DFT results

[r²SCAN+rVV10] clean Ru(0001) surface, reaction Ru(dmpd)2 → C14H21Ru* + H* (by C-H scission; Ru(dmpd)2 = bis(2,4-dimethylpentadienyl)ruthenium) at a full inhibitor layer of (dimethylamino)trimethylsilane (bound by SiMe3(NMe2) → SiC5H14N* + ½ H2; 1.9 per nm²), less one molecule per cell,, 1.57 nm² cell (remark: the inhibitors move aside, over an unknown barrier): atoms-in-molecules (AIM) charge of the reacting Ru atom at the transition state = 0.10 e, atoms-in-molecules (AIM) charge of the reacting C atom at the transition state = -0.31 e, atoms-in-molecules (AIM) charge of the reacting H atom at the transition state = -0.06 e
[r²SCAN+rVV10] disordered RuO2 layer on Ru(0001), with 3.8 OH per nm² (a model of ruthenium's native oxide), reaction Hf(NMe2)4 → C8H23HfN4* + H* (by C-H scission; Hf(NMe2)4 = tetrakis(dimethylamido)hafnium) at a full inhibitor layer of (dimethylamino)trimethylsilane (bound by SiMe3(NMe2) + H* → SiC3H9* + C2H7N; 2.5 per nm²), 1.57 nm² cell (remark: one patch of a glass that a learned potential made): atoms-in-molecules (AIM) charge of the reacting Ru atom at the transition state = 0.99 e, atoms-in-molecules (AIM) charge of the reacting O atom at the transition state = -0.99 e, atoms-in-molecules (AIM) charge of the reacting C atom at the transition state = 0.34 e, atoms-in-molecules (AIM) charge of the reacting H atom at the transition state = 0.44 e
[r²SCAN+rVV10] clean Co(0001) surface, reaction Ru(tmm)(CO)3 → Ru(tmm)(CO)2* + CO* (Ru(tmm)(CO)3 = tricarbonyl(trimethylenemethane)ruthenium) at a full inhibitor layer of (dimethylamino)trimethylsilane (bound by SiMe3(NMe2) → SiC5H14N* + ½ H2; 2.0 per nm²), 1.47 nm² cell (remark: the inhibitors move aside, over an unknown barrier): atoms-in-molecules (AIM) charge of the reacting Ru atom at the transition state = 0.63 e, atoms-in-molecules (AIM) charge of the reacting C atom at the transition state = 0.57 e
[r²SCAN+rVV10] clean Cu(111) surface, reaction RuO4 → RuO3* + O* at a full inhibitor layer of (dimethylamino)dimethyl(octyl)silane (bound by SiMe2(nOct)(NMe2) → SiC12H28N* + ½ H2; 1.3 per nm²), less one molecule per cell,, 1.48 nm² cell: atoms-in-molecules (AIM) charge of the reacting Ru atom at the transition state = 1.46 e, atoms-in-molecules (AIM) charge of the reacting O atom at the transition state = -1.03 e